Calculated properties

Within PET-OMAD-S (machine-learned potential), ScAuCd [P4/mmm] is found to have a frequency of the lowest Γ-point optical mode (negative values denote imaginary frequencies) of 59.96 cm-1.
Ni₃Ga₂Se₂ [R3̄m] was studied in PET-OMat-S (machine-learned potential), where its frequency of the lowest Γ-point optical mode (negative values denote imaginary frequencies) equals 20.86 cm-1.
Na₃InCl₆ [R3̄] was studied in GGA-PBEsol, where its frequency of the lowest Γ-point optical mode (negative values denote imaginary frequencies) equals 74.71 cm-1, its average electronic part of the relative permittivity equals 2.808, its static refractive index n(0) averaged over directions equals 1.676 and its birefringence (ne − no) equals 0.046.
TlLi₂BiCl₆ [R3̄] was studied in SevenNet-0 (machine-learned potential), where its frequency of the lowest Γ-point optical mode (negative values denote imaginary frequencies) equals 32.85 cm-1.
V2Si2O7 [Fd-3m] was studied in GGA-PBEsol, where its frequency of the lowest Γ-point optical mode (negative values denote imaginary frequencies) equals 82.29 cm-1.
Within PET-MAD-S 1.6+D3(BJ) (machine-learned potential), C₆Br₄S₄ [P2₁/c] is found to have a frequency of the lowest Γ-point optical mode (negative values denote imaginary frequencies) of 20.26 cm-1.
Within GGA-PBEsol, Ag₁₂Ga₃Sn [P4/mmm] is found to have a frequency of the lowest Γ-point optical mode (negative values denote imaginary frequencies) of 38.52 cm-1.
BeSiAs₂ [Amm2] was studied in GGA-PBEsol, where its frequency of the lowest Γ-point optical mode (negative values denote imaginary frequencies) equals 79.46 cm-1.
FePd₂Au [R3̄m] was studied in EAM (force field), where its frequency of the lowest Γ-point optical mode (negative values denote imaginary frequencies) equals 53.62 cm-1.
BaNi₂Ga₅ [Immm] was studied in SevenNet-0 (machine-learned potential), where its frequency of the lowest Γ-point optical mode (negative values denote imaginary frequencies) equals 16.44 cm-1.
CaIn2I4 [C2/m] was studied in PET-MAD-S 1.6 (machine-learned potential), where its frequency of the lowest Γ-point optical mode (negative values denote imaginary frequencies) equals 25.99 cm-1.
Within r²SCAN, PbHg5Se6 [C2/m] is found to have a frequency of the lowest Γ-point optical mode (negative values denote imaginary frequencies) of -37.74 cm-1.
Mo4Rh8Co3Ru [Cm] was studied in MACE-MPA-0 (machine-learned potential), where its frequency of the lowest Γ-point optical mode (negative values denote imaginary frequencies) equals 110.9 cm-1.
Co₁₀FeCu [Cm] was studied in PET-OMat-S (machine-learned potential), where its frequency of the lowest Γ-point optical mode (negative values denote imaginary frequencies) equals 113.7 cm-1.
COTe [R3m] (+2% uniaxial strain along [11-20]) was studied in r2SCAN+D3(BJ) (remark: doubtful: the differences between the cells may be largely numerical noise or rounding), where its frequency of the lowest Γ-point optical mode (negative values denote imaginary frequencies) equals 73.51 cm-1.
C₁₄H₂₀MnN₂S₁₀ [P1̄] was studied in HSE06+D3(BJ), where its frequency of the lowest Γ-point optical mode (negative values denote imaginary frequencies) equals 41.60 cm-1.
Within GGA-PBEsol, SrLa₂Se₂F₄ [I4/mmm] is found to have a frequency of the lowest Γ-point optical mode (negative values denote imaginary frequencies) of 66.42 cm-1.
ordered MgZnHf₀.₅Ti₀.₅Ir [P4̄m2] was studied in GGA-PBEsol, where its frequency of the lowest Γ-point optical mode (negative values denote imaginary frequencies) equals 55.92 cm-1.
MgCd₂Sc₆Pb₃ [C2/m] was studied in GGA-PBEsol, where its frequency of the lowest Γ-point optical mode (negative values denote imaginary frequencies) equals 54.51 cm-1.
Mn4Co3Ni [P4/mmm] was studied in PET-OMat-S (machine-learned potential), where its frequency of the lowest Γ-point optical mode (negative values denote imaginary frequencies) equals 104.4 cm-1.
Within SevenNet-0 (machine-learned potential), Ge₆Si₅C₅ [Cm] is found to have a frequency of the lowest Γ-point optical mode (negative values denote imaginary frequencies) of 61.61 cm-1.
C8H12O4 [P-1] (at 6 GPa) was studied in PET-OMat-S+D3(BJ) (machine-learned potential), where its frequency of the lowest Γ-point optical mode (negative values denote imaginary frequencies) equals 126.2 cm-1.
Within GGA-PBEsol, YPd₂In₃ [P6/mmm] is found to have a frequency of the lowest Γ-point optical mode (negative values denote imaginary frequencies) of -47.06 cm-1.
Within r²SCAN, MgLi₂SiS₄ [I4̄2m] is found to have a frequency of the lowest Γ-point optical mode (negative values denote imaginary frequencies) of 123.9 cm-1.